Calculated properties

Rh3Sn2Sb (P-62m) was studied in r²SCAN, where its mass density equals 9.43 g/cm³, its E_coh equals 4.67 eV atom⁻¹ and its density of states at the Fermi level equals 0.501 per eV per atom.

C14 SrMg2 was studied in r²SCAN, where its mass density equals 2.40 g/cm³, its ΔE vs. competing phases equals -40 meV/atom, its E_coh equals 1.85 eV atom⁻¹ and its density of states at the Fermi level equals 0.67 per eV per atom.

Within HSE, CaLuTaN3 (C2/m, #12) is found to have a mass density of 9.81 g/cm³ and a ΔE vs. competing phases of 67 meV/atom.

Within r²SCAN, TiOF (P4/mmm, #123) is found to have a mass density of 4.29 g/cm³, a ΔE vs. competing phases of 0 meV/atom, an E_coh of 6.18 eV atom⁻¹ and a density of states at the Fermi level of 0.38 per eV per atom. When TiOF (rutile, P42/mnm) is measured, the density is 4.22 g/cm³ (X-ray density, X-ray cell).

TlEu6Ag3Te14 (P63/mcm, #193) was studied in r2SCAN+rVV10, where its mass density equals 7.19 g/cm³, its ΔE vs. competing phases equals 43 meV/atom and its E_coh equals 3.57 eV atom⁻¹.

romarchite (SnO) was studied in r²SCAN, where its mass density equals 6.25 g/cm³, its ΔE vs. competing phases equals 41 meV/atom and its E_coh equals 4.41 eV atom⁻¹. Measurements on it find a density of 6.446 g/cm³ (tetragonal, 273 K) and a cohesive energy of 833 kJ/mol (heats of formation).

Within r²SCAN, rock-salt LaO is found to have a mass density of 7.54 g/cm³, a ΔE vs. competing phases of 13 meV/atom, an E_coh of 6.44 eV atom⁻¹ and a density of states at the Fermi level of 0.52 per eV per atom.

Within r2SCAN+rVV10, NaBi3 (Pmmm, #47) is found to have a mass density of 8.64 g/cm³, a ΔE vs. competing phases of 51 meV/atom, an E_coh of 2.33 eV atom⁻¹ and a density of states at the Fermi level of 0.39 per eV per atom.

Within r2SCAN+D3, Ge3Se4 (R-3m, #166) is found to have a mass density of 5.75 g/cm³, a ΔE vs. competing phases of 69 meV/atom and a density of states at the Fermi level of 0.35 per eV per atom.

Within r2SCAN+rVV10, monoclinic Ga2O3 is found to have a mass density of 5.98 g/cm³ and an E_coh of 5.07 eV atom⁻¹. Experiment gives it a density of 5.88 g/cm³ (β, X-ray density) and a cohesive energy of 4.94 eV per atom (heats of formation).

BiMg2GaO6 (R3, #146) was studied in r²SCAN, where its mass density equals 6.43 g/cm³, its ΔE vs. competing phases equals 36 meV/atom and its E_coh equals 4.59 eV atom⁻¹.

Within r2SCAN+rVV10, Bi2HgO4 (C2/m, #12) is found to have a mass density of 9.88 g/cm³, a ΔE vs. competing phases of 12 meV/atom and an E_coh of 3.54 eV atom⁻¹.

Within r2SCAN+rVV10, CaSnN2 (I-42d, #122) is found to have a mass density of 5.00 g/cm³ and an E_coh of 4.43 eV atom⁻¹.

Within GGA-PBEsol, WAlB (Cmcm) is found to have a mass density of 10.69 g/cm³, a ΔE vs. competing phases of -22 meV/atom and a density of states at the Fermi level of 0.20 per eV per atom.

BaIrAl4Si2 (P4/mmm, #123) was studied in r²SCAN, where its mass density equals 5.35 g/cm³, its ΔE vs. competing phases equals -26 meV/atom, its E_coh equals 4.71 eV atom⁻¹ and its density of states at the Fermi level equals 0.27 per eV per atom.

CoGa4 (R-3m, #166) was studied in r²SCAN, where its mass density equals 6.78 g/cm³, its ΔE vs. competing phases equals 82 meV/atom, its E_coh equals 3.28 eV atom⁻¹ and its density of states at the Fermi level equals 0.34 per eV per atom.

Pt13V8O42 (C2/m, #12) was studied in r2SCAN+U, where its mass density equals 8.71 g/cm³ and its ΔE vs. competing phases equals 42 meV/atom.

Within r2SCAN+U, CuVO2 (C2/m, #12) is found to have a mass density of 5.38 g/cm³ and a ΔE vs. competing phases of 49 meV/atom.

Be7O6S (R3) was studied in r²SCAN, where its mass density equals 2.92 g/cm³, its ΔE vs. competing phases equals 166 meV/atom and its E_coh equals 5.89 eV atom⁻¹.

Within r2SCAN+rVV10, MgRhBi (F-43m, #216) is found to have a mass density of 8.80 g/cm³, a ΔE vs. competing phases of 45 meV/atom, an E_coh of 3.72 eV atom⁻¹ and a density of states at the Fermi level of 0.58 per eV per atom.

Ge3Se2S (C2/m, #12) was studied in r2SCAN+rVV10, where its mass density equals 5.37 g/cm³, its ΔE vs. competing phases equals 99 meV/atom, its E_coh equals 3.61 eV atom⁻¹ and its density of states at the Fermi level equals 0.00 per eV per atom.

Au2InAlTe4 (I-4, #82) was studied in r2SCAN+rVV10, where its mass density equals 6.98 g/cm³, its ΔE vs. competing phases equals 46 meV/atom and its E_coh equals 3.27 eV atom⁻¹.

Within r²SCAN, SrTa2Si4O14 (Cmm2) is found to have a mass density of 4.33 g/cm³ and an E_coh of 6.73 eV atom⁻¹.

SnSiTe2 (Cm, #8) was studied in r²SCAN, where its mass density equals 5.70 g/cm³, its ΔE vs. competing phases equals 211 meV/atom and its E_coh equals 3.09 eV atom⁻¹.